Calculated properties

Mg5Al2 [C2/m] by DFT-PBE → mean Al–neighbor distance (10 nearest neighbors) 2.977 Å